Simulation summary

PBEsol on HSE06 geometries predicts that Fe on Hf's site in HfSiO4 (I41/amd) (charge 0, spin 3, about C1 symmetry, nucleus: Fe with 6 O at 1.99 to 2.14 Å, part of the defect and with the most spin) (remark: transition-metal guests' couplings missed their lab check; the ground state is unsure; not a gapped ground state in this method; the orbital term is left out, and may be large) has a ⁵⁷Fe Fermi contact coupling of -14.8 MHz and an anisotropic ⁵⁷Fe hyperfine coupling constant b (A∥ = a + 2b) of 0.19 MHz. HSE06 gives Fe on Ga's site next to Zr on Ga's site in β-Ga2O3 (C2/m) (charge +1, spin 5/2, on the Ga site with 6 O at a mean 2.00 Å and the Ga site with 6 O at a mean 2.00 Å, about C1 symmetry, nucleus: Fe with 6 O at 1.92 to 2.18 Å, part of the defect and with the most spin) (remark: transition-metal guests' couplings missed their lab check; the orbital term is left out, and may be large) a ⁵⁷Fe Fermi contact coupling of -20.9 MHz and an anisotropic ⁵⁷Fe hyperfine coupling constant b (A∥ = a + 2b) of 0.08 MHz.